DFT results

Crystal & Symmetry & Method & vib. free energy (50 K) [meV per atom] & vib. free energy (100 K) [meV per atom] & vib. free energy (200 K) [meV per atom] & vib. free energy (298 K) [meV per atom] & vib. free energy (600 K) [meV per atom] & vib. free energy (1000 K) [meV per atom] \\
\hline
RbY$_{3}$F$_{10}$ & Fm$\bar{3}$m, no. 225 & DFT-r2SCAN & 46 & 44 & 32 & 10 & -96 & -296 \\
NaCoF$_{3}$ & Pnma, no. 62 & r²SCAN+U & 45 & 43 & 30 & 8 & -100 & -302 \\
TaMoO$_{4}$ & I4$_{1}$md, no. 109 & r²SCAN+U & 66 & 65 & 56 & 39 & -48 & -218 \\
Rb$_{4}$CuSi$_{2}$O$_{7}$ & P$\bar{1}$, no. 2 & DFT-r2SCAN & 63 & 59 & 43 & 19 & -90 & -290 \\
kotulskite (PdTe) & P6$_{3}$/mmc, no. 194 & DFT-r2SCAN & 17 & 10 & -19 & -61 & -232 & -519 \\
Ca$_{3}$CrN$_{3}$ & Cmcm, no. 63 & DFT-r2SCAN & 59 & 58 & 49 & 32 & -59 & -236 \\
CoFeS$_{2}$ & Aem2, no. 39 & r²SCAN+rVV10 & 42 & 39 & 25 & 1 & -114 & -325 \\
ZnBeSe$_{2}$ & Pna2$_{1}$, no. 33 & DFT-r2SCAN & 43 & 40 & 25 & -1 & -118 & -332 \\
Mn$_{2}$AlCr$_{3}$Se$_{8}$ & R$\bar{3}$m, no. 166 & DFT-r2SCAN & 33 & 30 & 12 & -16 & -145 & -375 \\
La$_{2}$Te$_{2}$S & Cmc2$_{1}$, no. 36 & r²SCAN+rVV10 & 22 & 15 & -12 & -50 & -211 & -485 \\
garnet-type Na$_{3}$Li$_{3}$Fe$_{2}$F$_{12}$ & - & r²SCAN+U & 54 & 52 & 41 & 21 & -78 & -267 \\
CaSO$_{3}$ & P2$_{1}$/c, no. 14 & DFT-r2SCAN & 77 & 76 & 67 & 51 & -32 & -196 \\
BaReH$_{9}$ & Cmcm, no. 63 & DFT-r2SCAN & 179 & 177 & 170 & 158 & 103 & -8 \\
NiCu$_{3}$ & Pm$\bar{3}$m, no. 221 & DFT-r2SCAN & 34 & 32 & 16 & -10 & -133 & -355 \\
ZnAl$_{2}$S$_{4}$ & I$\bar{4}$, no. 82 & DFT-r2SCAN & 50 & 47 & 35 & 14 & -90 & -286 \\
Ba$_{2}$La$_{2}$NiTe$_{2}$O$_{12}$ & R$\bar{3}$, no. 148 & r²SCAN+U & 60 & 58 & 46 & 27 & -69 & -253 \\